r²SCAN+SOC predicts that the point defect $\mathrm{In_{Pd}}$ (13-fold site) in Zr$_{3}$Pd$_{2}$Zn (P4mm) (1 out of 8) (remark: doubtful: it includes the strain energy of another functional's geometry) has a ΔE$_{sub}$ of 1.3 eV. HSE06 predicts that a Rh$_{2}$AsSb(001) slab (P2$_{1}$/c) (slab thickness = 8.7 Å) has a calculated band gap of 0.0 eV.